| Formula | Space group | System | Functional | Remark | Result |
|---|---|---|---|---|---|
| the aqueous conversion of [Pb(C6H6O7)(H2O)5] (pentagonal pyramidal, singlet, ligand bound by 1 carboxyl O, protonated at alcohol O and carboxyl O) to [Pb(C6H6O7)(H2O)4] (square pyramidal, singlet, ligand bound by 1 carboxyl O, protonated at alcohol O and carboxyl O) | - | balanced by liquid water; ligand, in any protonation state: citrate | ωB97M-V/SMD//B3LYP-D4 with 12 explicit outer waters and a learned potential's vibrations | not checked against measurements; unsure by about 10 kJ/mol | standard ΔG at 25 °C 16.0 kJ mol⁻¹ |
| near-interface Ge vacancy, HfO2/SiO2 on (001) Si0.75Ge0.25 strained to the Si lattice | - | 1.7 Å from interface 4 on the Si0.75Ge0.25 side, lower Si0.75Ge0.25 (001) abutting SiO2, 4×Si coordination | r²SCAN | one site in one model; shallow levels aren't counted; includes a wider rearrangement of the stack; the defect moves or rebonds away from this site | charge state stable throughout the band gap of Si0.75Ge0.25 0.00 e |
| fluorinated wurtzite ZnO (10-10) surface with an F coverage of 11.9 nm⁻² | - | ligand transfer F* + TiBr4 → Br* + TiFBr3, which hands Br to a top Zn atom (originally bonded to 4 F and 1 O), surface unit cell of 1.34 nm² | RPBE//r²SCAN+rVV10 | not checked against measurements; a ligand has nearly transferred in the adsorbed state; the surface is metastable, as it has a lower form | adsorption energy before reaction (negative if bound) 1.28 eV |
| Mo (molybdenum) | Im-3m | kink in the [-111]-directed step bounding the (211) terrace, derived from the unreconstructed high-index (15 5 8) face with one kink every 8.1 Å and 10.6 Å wide terraces | PBEsol | - | reduction in kink energy due to relaxation 130 meV; additional missing neighbours per kink compared with the unkinked step (within 3.25 Å) 0.67 |
| β-Ga2O3 film (C2/m phase, (100) orientation, free-standing, 6 cation layers) | - | Miller indices referred to a 12.2 × 3.0 × 5.8 Å cell, 2×1 surface cell, 5 H2O adsorbed per 35 Å² cell on each surface | r²SCAN on r²SCAN+rVV10 geometries | the same calculation in r2SCAN+rVV10 missed its lab check | surface energy γ (mean of both faces, relative to the crystal and free H2O at 0 K) -0.92 J/m²; adsorption energy per H2O relative to the bare film (negative if favorable) -0.703 eV |
| bixbyite indium sesquioxide | - | (Va(In)–Zn(In)) defect complex, at In sites with 6 O neighbors (average 2.18 Å) and 6 O neighbors (average 2.19 Å), spin moment 3 μB in the +1 charge state and 2 μB in the 0 charge state | r²SCAN | the same atoms are lower as another defect; the spin is unsure; the host also self-traps holes; such energies were too low in their lab check | vertical absorption energy for exciting a valence band electron to the defect at charge +1 0.69 eV |
| SiH4* dissociating to SiH3* + H* on Ni/Si-terminated NiSi(111) at 1.3 iPr-amd/nm² | - | 1.54 nm² cell, iPr-amd: N,N'-diisopropylacetamidinate | harmonic transition-state theory on r²SCAN+rVV10//rev-vdW-DF2 | the same calculation in rev-vdW-DF2 missed its lab check on clean surfaces' barriers; no saddle was found on the path | common logarithm of the rate constant of the back reaction in s⁻¹ per site, at 300 °C and unit coverages 3.7 |
| B in the Ge dangling-bond site backed by two Ge and one O, near the interface between GeO2 and Ge(001) | - | z = 0.8 Å into Ge, with z = 0 at interface 1 | r²SCAN | one site in one model; shallow levels aren't counted | Fermi-level-independent charge state within the band gap of Ge 0.00 e |
| MgZnO2 (Pmc21) with Al on 6.25% of the Mg sites (1.3×10²¹ cm⁻³) | - | ordered alloy, periodic array of neutral dopants, at the undoped r2SCAN lattice, no spin-orbit coupling | HSE06 on r²SCAN geometries | not checked against measurements | band velocity renormalization v/v_undoped at the Fermi surface (corrected for Brillouin-zone folding) 1.02; retained spectral weight (unfolded band, Fermi surface) 99 %; Al contribution to the band at the Fermi level 1.1 %; percentage contribution of the replaced atom to the undoped band at the Fermi level 0.6 % |
| amorphous In-Ga oxide (In:Ga = 1:2) | - | In atom (neighbours O at 2.08, 2.12, 2.19, 2.21, 2.21 and 2.45 Å; nearest metal Ga at 3.28 Å; 5.79 Å from the defect) at an O vacancy holding one H (charge 0; as H on metal; the missing O was bonded to 1 In and 2 Ga; nearest metals Ga at 1.7 Å, Ga at 1.9 Å, Ga at 3.0 Å, Ga at 3.2 Å and In at 3.3 Å) | r²SCAN | a learned potential made the glass; it may ionize in a larger cell; this form is never the stable one in HSE06 | local s spin magnetization inside the PAW sphere 0.004 electrons; p contribution to the atom's net spin in its projector augmented-wave (PAW) sphere 0.001 electrons; d contribution to the atomic spin moment inside the PAW sphere 0.001 electrons |
| amorphous oxide of In and Ga in the atomic ratio 1:5 | - | O atom (bonded to 3 In and 1 Ga; 3.18 Å from the defect) at an O vacancy holding two H (charge +2; as one H on metal and a hydroxyl; the missing O was bonded to 3 Ga; nearest metals Ga at 1.9 Å, Ga at 2.2 Å, Ga at 2.3 Å, In at 3.5 Å and Ga at 3.7 Å) | LAK on r²SCAN geometries | such values missed their lab check; a learned potential made the glass | oxygen-17 quadrupolar coupling C_Q -2.24 MHz |
| hydroxylated hexagonal La2O3(0001) (10.0 OH/nm²) | - | surface O atom (bonded to H and 3 La, and to Hf of the adsorbate; donating an H bond to N; 0.2 Å below the adsorbate-free surface's top heavy atom) beside the adsorbed product of the step O-Hf(NEtMe)3* + H2O → O-Hf(NEtMe)2(OH)* + HNEtMe (earlier: Hf(NEtMe)4 binds at O-H and loses NEtMe as HNEtMe), adsorbed at an areal density of 0.83/nm² | r²SCAN+rVV10 | one of several forms of this termination; the surface is metastable, as it has a lower form; the product may have lower forms | O–H bond length 0.97 angstrom; smallest bond length d(O–La) 2.65 angstrom; O-La bond length (max) 2.74 angstrom; interatomic distance of the O-Hf bond (substrate to adsorbate) 2.63 angstrom; H···N hydrogen-bond length (as donor) 2.13 angstrom |
| clean Cu(111) | - | Cl atom (bonded to 3 Cu of the surface; one of 3 alike) of reacted BiCl3 (split into Bi (on Cu) and 3 × Cl (on Cu)), adsorbed at an areal density of 1.14/nm² | PBEsol ΔSCF on r²SCAN+rVV10 geometries | its lab check passed, but had no case like this; other products may be lower | binding energy of the Cl 2p3/2 photoemission line (zero at the Fermi level, calibrated using one measured line) 198.40 eV |
| H2 on the Al-terminated (110) surface of γ-TiAl bearing 8.8 H atoms per nm² | - | 1.37 nm² surface supercell | optB88-vdW//rev-vdW-DF2 | the same calculation in rev-vdW-DF2 missed its lab check on clean surfaces | surface binding energy of the adsorbate, Eb (negative if bound) -0.15 eV; coverage-induced change in adsorption energy from the clean surface (positive if weaker) -0.09 eV |
| Ta(CH3)3Cl2* + H* → Ta(CH3)2Cl2* + CH4* step on Si-terminated TaSi2(10-12) bearing a H precoverage of 13.8 atoms per nm² | - | 1.53 nm² surface supercell | optB88-vdW//rev-vdW-DF2 | the same calculation in rev-vdW-DF2 missed its lab check on clean surfaces' barriers; the surface itself rearranges; the layer rearranges into a higher form than its reference, and a lower one may exist | activation barrier with respect to the separately adsorbed reactants 1.42 eV |
| amorphous In-Ga-Zn oxide (In:Ga:Zn = 3:1:1) | - | Ga atom (bonded to 4 O; 3.56 Å from the defect) at an O vacancy holding one H (charge -1; as H on metal; the missing O was bonded to 4 In; nearest metals In at 2.2 Å, In at 2.3 Å, In at 2.5 Å, In at 2.6 Å and Ga at 3.5 Å) | r²SCAN | not checked against measurements; a learned potential made the glass; it may ionize in a larger cell; metals trap two of the electrons, and in HSE06 such forms are almost never as stable as charge +1; without the cell's charged background, about 0.2 eV higher per unit of positive charge; with the core hole its sign may differ | initial-state gallium 1s core-electron binding energy minus its mean value in the film without defects 0.47 eV; initial-state ΔBE(Ga 1s) vs. the same atom without the defect 0.10 eV |
| an adatom of Cl on the S face on free-standing monolayer MoSSe (Janus 2H) | - | - | r²SCAN+rVV10 | - | stable charge state at midgap Fermi level 0.00 e |
| single Rh dopant replacing a host atom 4.5 Å under the Pd(111) surface | - | - | r²SCAN+rVV10 on rescaled rev-vdW-DF2 geometries | the same calculation in rev-vdW-DF2 missed its lab check on pure metals | Rh_Pd defect formation energy with chemical potentials from solid Rh and solid Pd 0.29 eV |
| α-cristobalite SiO2(101) with 4.9 Q³ silanols/nm² | - | O atom (in C4H12NO3Si; bonded to O and Si; accepting an H bond from O) of the adsorbed product of the step O-SiH2(NEt2)* + O3 → O-SiH(NEt2)(OOOH)* (earlier: SiH2(NEt2)2 binds at O-H and loses NEt2 as HNEt2), adsorbed at an areal density of 0.61/nm² | PBEsol ΔSCF on r²SCAN+rVV10 geometries | not checked against measurements; the product may have lower forms; less sure, as electrons probably drifted into a level that the hole pulls down | ΔBE(O 1s) vs. O bonded to O in O3(g) -3.00 eV |
| NH2NH adsorbed on Ir(111) precovered with 1.9 (EtCp) per nm² | - | 1.61 nm² cell | optB88-vdW//rev-vdW-DF2 | the same calculation in rev-vdW-DF2 missed its lab check on clean surfaces; the clean surface's cell may differ in width | coverage-induced change in adsorption energy from the clean surface (positive if weaker) 0.48 eV |
| (110)-oriented silicon with hydrogen surface termination outside the reaction site | - | band of the Si-H stretch of SiH bonded to three Si (2 modes per cell) beside the reacting site before the step SiHCl3(g) → SiHCl2* + Cl* (at two bonded surface atoms (bare Ge and bare Ge)), 1.3 nm² supercell | rev-vdW-DF2 | not checked against measurements | absolute IR intensity A per cell (E-field perpendicular to the surface) 15 km/mol |
| amorphous oxide of In and Ga in the atomic ratio 2:1 | - | O atom (bonded to 3 In and 1 Ga; 3.59 Å from the defect) at interstitial H (charge +1; as a hydroxyl; nearest metals In at 2.3 Å, Ga at 2.4 Å, Ga at 2.7 Å, In at 3.0 Å and In at 3.2 Å) | r²SCAN | such values missed their lab check; a learned potential made the glass | oxygen-17 quadrupolar coupling C_Q -2.22 MHz; electric-field-gradient (EFG) asymmetry η 0.50 |
| interstitial H in amorphous In-Mg-O with an In/Mg atomic ratio of 5/1 | - | electron chemical potential at the CBM, ½H2 as the reservoir | HISS | a learned potential made the glass; not checked against measurements | formation energy spread (1σ) over sites at charge +1 0.24 eV; standard deviation σ of the site-resolved formation energies at charge -1 (hydridic H only at charge -1) 0.33 eV |
| amorphous oxide of In and Ga in the atomic ratio 3:1 | - | In atom (bonded to 5 O at 2.12 to 2.27 Å), quenched, defect-free, sample ID 6 | r²SCAN | such values missed their lab check, which had only other elements; a learned potential made the glass | ¹¹⁵In quadrupolar coupling constant C_Q -111 MHz; electric-field-gradient (EFG) asymmetry η 0.51 |
| Ti2AlN | P63/mmc | Bi on Al's site | r²SCAN | not checked against measurements | dissolution energy of Bi with elemental bulk Bi and Al as reference states 1.03 eV |
| Pt(CH3)3Cp adsorbed on Pt(111) | - | - | rev-vdW-DF2 | - | shortest adsorbate-to-substrate C–Pt bond distance 2.14 angstrom; max. Pt-C bond length (adsorbate) 2.29 angstrom; r_max(C–C), adsorbate-internal bonds 1.51 angstrom |
| clean W(110) | - | C atom (in C2H6N; bonded to 3 H and N; one of 2 alike) of the adsorbed product of the step Ti(NMe2)4 → Ti(NMe2)3* + NMe2*, adsorbed at an areal density of 0.88/nm² | r²SCAN ΔSCF on r²SCAN+rVV10 geometries | not checked against measurements; the product may have lower forms | core-level C 1s binding-energy shift (relative to C bonded to 3 H and N in gaseous Ti(NMe2)4, a mean over 8 such atoms, after adding the adsorbate-free surface's work function) -0.58 eV; initial-state part of the C 1s shift (relative to C bonded to 3 H and N in gaseous Ti(NMe2)4, a mean over 8 such atoms, after adding the adsorbate-free surface's work function) 1.85 eV; final-state (screening) part of the C 1s shift (relative to C bonded to 3 H and N in gaseous Ti(NMe2)4, a mean over 8 such atoms, after adding the adsorbate-free surface's work function) -2.43 eV |
| a-HfO2 (6.7 OH/nm²) | - | surface Hf atom (bonded to 6 O, and to N of the adsorbate; 3.2 Å below the adsorbate-free surface's top heavy atom) beside intact adsorbed HNEtMe, adsorbed at an areal density of 0.84/nm² | r²SCAN on r²SCAN+rVV10 geometries | one small patch, and a learned potential made the glass | ground-state Bader charge of Hf 2.62 e; Bader atomic charge q(Hf) in the core-hole final state, hole charge counted 2.76 e |
| (010)-oriented monoclinic HfO2 between two (001)-oriented TiN electrodes with O added at an areal density of 7.5 nm⁻² | - | Ti atom (bonded to 3 O at 1.85 to 2.17 Å, 3 N at 2.05 to 2.63 Å and 1 F at 2.47 Å; bonded to the added F; 0.9 Å outside the electrode's outer plane) at interstitial F (0.6 Å outside the electrode's outer plane) in a stack | r²SCAN | one small model of the interface; includes a wider rearrangement of the stack; atoms move off their sites | ground-state Bader charge of Ti 2.20 e |
| C occupying one Si site near the interface between (1-100)-oriented 4H-SiC and its SiO2 overlayer | - | 0.3 Å into the amorphous SiO2 from interface 1, at a site bonded to 1 C + 3 O, Fermi level at the VBM of 4H-SiC, against graphite and Si | r²SCAN | one site in one model; includes a wider rearrangement of the stack; involves a charge that breaks a bond of the interface's own; not checked against measurements | formation energy (q = -2) 10.11 eV |
| HfSiO4 (hafnium(IV) silicate) | I4_1/amd | (P(Si)–P(Si)) defect complex, minimum-energy configuration at every charge state | HSE06 | the pair may not be bound; not checked against measurements | trap level Et − Ev (−2/0) 6.03 eV; linear pressure coefficient of ε(0/-2) − E_VBM 19 meV/GPa; pressure coefficient of the depth of the (0/-2) charge transition level below the conduction band edge 5 meV/GPa |
| the gas-phase protolysis GaH2F + H2 → GaH3 + HF | - | - | ωB97X-D3(BJ) | - | length of the newly formed Ga–H bond in the first product 1.57 angstrom; first-product Mayer bond order for the newly created Ga–H bond 0.96; Hirshfeld charge of Ga in the first product 0.40 e; H-F bond length in the second product (bond formed by the reaction) 0.93 angstrom; second-product Mayer bond order for the newly created H–F bond 0.97 |